We ran DFT-r2SCAN on Na$_3$TiCo$_2$O$_6$ (C2/m, No. 12) and found that its mean Co–neighbor distance (6 nearest neighbors) is 2.074 Å and its mean Ti–neighbor distance (6 nearest neighbors) is 1.986 Å.